WMoS4 (space group C2/m), isolated sheet, 2-layer stack by PBE+D3(BJ) => cleavage energy 0.56 J m-2